compound & symmetry & case & functional & remark & result \\
\hline
Mg3Ga & P-6m2 & (11-20) surface, 4.8 Å film & HSE & - & work function 3.44 eV \\
ordered In0.5Al0.5S & No. 140 & neutral sulfur vacancy (VS), 32 atoms per supercell & HISS & - & electronic density of states near the Fermi level (within about 0.4 eV) 0.026 states/eV per atom \\
Ga3PdRh2Sc3 & No. 157 & neutral scandium on the rhodium site (ScRh), 27 atoms per supercell & r²SCAN & - & electronic density of states near the Fermi level (within about 0.4 eV) 0.601 states/eV per atom \\
BeCs4P2 & No. 166 & - & DFT-LDA & - & calculated VBM–CBM gap 1.12 eV \\
MoSe4Ta & No. 51 & sheet, number of layers: 3 & rVV10 & - & work function 5.57 eV \\
AlCuV2 & No. 123 & neutral aluminum on the vanadium site (Al_{V}), 32 atoms per supercell & r²SCAN & - & mean outward relaxation of the nearest neighbours around the defect 0.019 Å; largest displacement magnitude among host-lattice atoms 0.059 Å \\
rocksalt PoSr & - & arsenic atom occupying a polonium lattice site (AsPo), 1/16 substitution & r²SCAN+D3(BJ)-ATM & doubtful & total magnetic moment per cell 0.250 μ_B; max. atomic spin moment m_s 0.144 μ_B \\
S8Sn3Ti & No. 164 & nitrogen atom occupying a sulfur lattice site (NS) (site 3 of 4), 1/24 substitution & rev-vdW-DF2 & - & total magnetic moment per cell 1 μ_B; max. atomic spin moment m_s 0.457 μ_B \\
FeIr4Zn & - & (110) film, about 8 Å thick, with Mn for the outermost Fe & DFT-LDA & - & work function 5.16 eV \\
Fe2Ge3 & No. 116 & - & HISS & - & calculated maximum bandgap in the neighbourhood of the Fermi energy 0.765 eV; calculated energy gap between occupied and unoccupied states 0.765 eV \\
C6Si5Sn & No. 146 & phosphorus atom occupying a carbon lattice site (PC) (site 2 of 4), 1/24 substitution & SCAN & doubtful: it includes the strain energy of another functional's geometry & substitutional energy 2.48 eV \\
Nb3S3Se3Ta & No. 6 & - & PET-OMat-S (machine-learned potential) & - & E_form -0.92 eV/atom \\
InIr2Nb2 & No. 127 & (100) slab, 7.7 Å thick & GGA-PBEsol & - & work function 4.32 eV \\
SrSi2-type BaSi2 & - & yttrium atom occupying a barium lattice site (YBa), 1/8 substitution & GGA-PBEsol & - & substitutional energy 0.42 eV \\
Co5Ir2 & No. 166 & rhodium atom occupying a cobalt lattice site (RhCo) (site 2 of 3), 20% Rh-doped & r²SCAN & - & electronic density of states near the Fermi level (within about 0.4 eV) 1.017 states/eV per atom; spin polarisation near the Fermi level -47.63 %; total magnetic moment per cell 9.498 μ_B; max. atomic spin moment m_s 2.072 μ_B \\
Mg3Sc6O & R-3m & neutral Sc vacancy (site 2 of 2), 40-atom cell & HSE & - & electronic density of states near the Fermi level (within about 0.4 eV) 0.817 states/eV per atom \\
SrCuAs & P63/mmc & (11-20) surface, 4.2 Å film & DFT-LDA & - & CBM depth below vacuum 2.93 eV \\
K2AuAsS4 & P21/m & neutral S-on-Au antisite, 32-atom cell & HSE & - & calculated energy gap between occupied and unoccupied states 1.373 eV; total magnetic moment per cell 1 μ_B; max. atomic spin moment m_s 0.307 μ_B \\
Ba8Bi5Se & No. 82 & neutral bismuth vacancy (VBi) (site 2 of 2), 28-atom host supercell, chemical potentials taken from the elemental phases & PET-OMAD-S (machine-learned potential) & - & formation energy 1.26 eV \\
Ag2S6Sc2Sn & No. 12 & (010) slab, 5.6 Å thick & HSE & doubtful: it includes the strain energy of another functional's geometry & surface energy σ 0.86 J m-2 \\
NbPdSi & No. 62 & - & TM & - & electronic density of states near the Fermi level (within about 0.4 eV) 0.562 states/eV per atom \\
C2Nb3 & No. 127 & - & LAK & - & E_form -0.23 eV/atom \\
Zr5AgSn3 & P63/mcm & - & OFR2 & - & electronic density of states near the Fermi level (within about 0.4 eV) 0.738 states/eV per atom \\
AlY2Zn & No. 225 & (110) slab, 5.0 Å thick & HISS & - & work function 3.49 eV \\